DFT results

## the aqueous oxidation of the Si-Si bond of SiHF-Si on an edge of a ten-atom cage cut from silicon and capped with H, as on a (100) face (a cluster model of silicon) by peracetic acid with HF, 3 further explicit waters, etchant at 1 mol/L, its parts already together, multistep oxidation
ωB97M-V/SMD//B3LYP-D4 results
remark: this method missed its lab check
Gibbs energy of the reactant complex relative to the separated reactants (25 °C): 15.5 kJ/mol
Gibbs energy of the intermediate relative to the separated reactants (adduct, 25 °C): 44.8 kJ/mol
Gibbs energy of the second transition state relative to the separated reactants (Si-O forms, Si-Si breaks, O-O breaks and H transfer, 25 °C): 71.7 kJ/mol
Gibbs energy of the product complex relative to the separated reactants (25 °C): -488.9 kJ/mol

## rhenium cluster containing 5 atoms on alpha-cristobalite SiO2(101), single silanol density 4.9 per nm², lowest form found, unreacted with the surface
r²SCAN+rVV10 results
remark: this method missed its lab check; may include a change of the surface itself; rests on an intact structure that is metastable against reacting with the surface
binding energy per atom against isolated adatoms (positive if bound): 3.45 eV
energy to detach one atom as an isolated adatom: 4.66 eV
energy per atom relative to the bulk metal: 4.08 eV
binding energy per atom against free atoms (positive if bound): 3.88 eV
energy to split into adsorbed clusters of 3 and 2 atoms: 6.21 eV

## reaction of H3PO4 with SiF3–NHSi(CH3)3 (model compound for SiCN) that cleaves the Si–N linkage in aqueous solution, 3 further explicit waters, etchant at 1 mol/L, associative path
PBE0-D3(BJ)/SMD//B3LYP-D4 results
remark: this method missed its lab check; in ωB97M-V/SMD it lies below a neighboring minimum, so is no barrier from that side
Gibbs energy of the first transition state relative to the separated reactants (Si-O forms, 25 °C): 31.8 kJ/mol
Gibbs energy of the fourth transition state relative to the separated reactants (H transfer, 25 °C): -32.2 kJ/mol

## indium gallium oxide (amorphous, 1 In per 2 Ga), O atom (neighbours Ga at 1.80 Å (which has 4 O), Ga at 1.87 Å (5 O), In at 2.19 Å (6 O); 2.49 Å from the defect) at an O vacancy (charge +2; the missing O was bonded to 2 In and 2 Ga; nearest metals In at 2.1 Å, Ga at 2.4 Å, Ga at 2.5 Å, In at 2.5 Å and Ga at 3.6 Å), 1 eV broadening, energy scale calibrated to ZnO's measured peak
r²SCAN with a full core hole results
remark: such values missed their lab check; a learned potential made the glass
onset of the O K-edge absorption (where the cross-section reaches 0.25 Mb): 532.17 eV
centroid of the O K-edge absorption (over 528 to 548 eV): 538.77 eV
peak energy of the O K-edge absorption (1st of 4 peaks): 533.4 eV
peak energy of the O K-edge absorption (2nd of 4 peaks): 535.0 eV
peak energy of the O K-edge absorption (3rd of 4 peaks): 540.0 eV
peak energy of the O K-edge absorption (4th of 4 peaks): 547.2 eV

## amorphous Ga-Zn oxide (Ga:Zn = 2:1), O atom (bonded to 2 Ga and 1 Zn at 1.82 to 1.92 Å), defect-free, quenched sample 7
HSE06 on r²SCAN geometries results
remark: such values missed their lab check; a learned potential made the glass
quadrupole coupling C_Q of ¹⁷O: 5.20 MHz

## corundum (Al2O3), Mn atom occupying an Al lattice site (MnAl), charge 0, spin 2, about C1 symmetry, nucleus: O with 3 Al at 1.88 to 2.01 Å and 1 Mn at 1.95 Å, 1.95 Å from the atom with the most spin
HSE06 results
isotropic ¹⁷O hyperfine coupling a: 1.45 MHz
axial ¹⁷O hyperfine coupling b (A∥ = a + 2b): 1.75 MHz
quadrupole coupling eQVzz/h of ¹⁷O: 2.83 MHz
field-gradient asymmetry η: 0.83
net spin on the atom (in its Voronoi cell): -0.014 electrons
net s spin on the atom (in its PAW sphere): -0.001 electrons

## reaction SiH4* + Cl* → SiH3* + HCl* on Ru/Si-terminated CsCl-type RuSi(110) precovered with 7.2 Cl per nm², 0.97 nm² cell
rev-vdW-DF2 results
remark: the surface itself rearranges; the layer rearranges into a higher form than its reference, and a lower one may exist
Si-H distance in the transition state (breaking bond): 2.20 Å
H-Cl distance in the transition state (forming bond): 1.51 Å
magnitude of the transition state's imaginary frequency (rigid slab): 456 cm-1
net Bader charge on the adsorbate in the transition state: 0.11 e
zero-point correction to the forward barrier: -0.11 eV

## a shorted capacitor of wurtzite Al0.67Sc0.33N (0001) between Ti-ended TiN(111) electrodes, 8 cation planes thick, ordered alloy with zigzag chains of the rarer cation, rock-salt TiN strained to fit the film, abrupt single-domain model, with Al in place of all the outermost cations at its top interface, polarized toward the top interface, planes counted from the interface that the polarization points away from
r²SCAN+rVV10 results
remark: not checked against measurements; the electrode is strained by up to 5.6%
out-of-plane polar cation-anion offset in cation plane 1: 0.63 Å
out-of-plane polar cation-anion offset in cation plane 2: 0.52 Å
out-of-plane polar cation-anion offset in cation plane 3: 0.53 Å
out-of-plane polar cation-anion offset in cation plane 4: 0.54 Å
out-of-plane polar cation-anion offset in cation plane 5: 0.54 Å
out-of-plane polar cation-anion offset in cation plane 6: 0.52 Å